First-principles data

[r2SCAN+rVV10] Sc₃Bi₂Te (C2/m): G = 40 GPa, Young's modulus = 99 GPa
[LDA] vulcanite (CuTe): G = 19 GPa, Young's modulus = 48 GPa
[r2SCAN+rVV10] HfTaB₂ (Amm2): G = 201 GPa, Young's modulus = 475 GPa
[r2SCAN+rVV10] BiSbS₃ (Pnma): G = 16 GPa, Young's modulus = 42 GPa
[r2SCAN+rVV10] HgZn4Se5 (R3m): G = 25 GPa, Young's modulus = 65 GPa
[r2SCAN+rVV10] Ta₂S₃ (P2₁/m): G = 56 GPa, Young's modulus = 144 GPa
[r2SCAN] Ho₂Sn₂O₇ pyrochlore: G = 105 GPa, Young's modulus = 267 GPa
[r2SCAN] Ca4In2N (I41/amd): G = 37 GPa, Young's modulus = 88 GPa